Calculated properties

Task: estimate the harmonic transition-state theory on RPBE//rev-vdW-DF2 result for the reaction Ru(CH2CHCHCH2)(PhEt)* → Ru(cyclo[C(CH2CH2)CHCHCHCHCH])(CH2CHCHCH2)* + H* on Ru(10-15) precovered with 5.9 CO per nm² (1.69 nm² cell, PhEt: ethylbenzene) (remark: any barrier to entering the layer is left out; may be too fast, as any rise to the separated fragments isn't counted).
Answer: log10 of the reaction probability per collision from the gas (300 °C, if the layer doesn't block it) -20.1